First-principles data

With RPBE, we obtain for an ordered alloy with Be on 1 of 16 Ge sites in Ge (space group Fd-3m) (neutral Ge15Be cell of symmetry F-43m) a mean lattice parameter ⟨a⟩ (host-cell basis) of 5.750 Å.

Calculations on an ordered alloy formed by replacing 1 out of every 16 Ru atoms with Ga in Ru (space group P6_3/mmc, #194) (modeled as electrically neutral Ru15Ga in a P-6m2 cell) with r²SCAN yield a mean lattice parameter ⟨a⟩ (host-cell basis) of 2.707 Å and a mean cell parameter c, normalised to the host cell of 4.270 Å.

With r²SCAN, we obtain for an ordered alloy with Ni on 1 of 16 W sites in W (space group Im-3m) (neutral W15Ni cell of symmetry Pm-3m) a mean lattice parameter ⟨a⟩ (host-cell basis) of 3.150 Å.